crystal & symmetry & system & theory & result \\
\hline
Co$_4$Ti$_3$Zn & R$\bar{3}$m, no. 166 & Hf on the Ti site (14-fold site), 1 out of 12 & GGA-PBEsol & density of states within about 0.4 eV of the Fermi level 0.746 states/eV per atom; spin polarisation near the Fermi level 22.35 %; net spin moment of the cell 6.752 μB; largest spin moment on one atom 0.610 μB \\
GeSi$_2$Sn & Imm2, no. 44 & neutral Si-site vacancy (next to 1 Ge, 1 Si and 2 Sn), 32-atom supercell & r²SCAN & density of states within about 0.4 eV of the Fermi level 0.150 states/eV per atom \\
TiAl2 & I41/amd & Mn substituting for Al (next to 6 Al and 6 Ti), 12.5% Mn & r²SCAN & density of states within about 0.4 eV of the Fermi level 0.535 states/eV per atom; spin polarisation near the Fermi level -9.20 %; net spin moment of the cell 2.297 μB; largest spin moment on one atom 3.156 μB \\
Pd$_3$Zr & I4/mmm, no. 139 & - & r²SCAN & density of states within about 0.4 eV of the Fermi level 0.425 states/eV per atom \\
IrO$_3$ & R$\bar{3}$c, no. 167 & - & DFT-LDA & density of states within about 0.4 eV of the Fermi level 0.549 states/eV per atom \\
Nb2WMo4 & R3m & - & r2SCAN+SOC & density of states within about 0.4 eV of the Fermi level 0.482 states/eV per atom \\
Sc4Rh2CuZn & R-3m & neutral Sc vacancy (8-fold site), 32-atom cell & HSE12s & density of states within about 0.4 eV of the Fermi level 0.539 states/eV per atom \\
Pt$_3$S$_3$Se$_2$Te & P3m1, no. 156 & - & r2SCAN+rVV10 & density of states within about 0.4 eV of the Fermi level 0.186 states/eV per atom \\